crystal & case & method & shortest nonbonded distance from adsorbate Zn to surface Cl [Å] \\
\hline
ZnEt2 adsorbed on chlorinated α-Al2O3(0001), with 5.1 terminal Cl and 5.1 bridging OH per nm² & coverage 0.73 per nm², intact & r2SCAN+rVV10 & 3.30 \\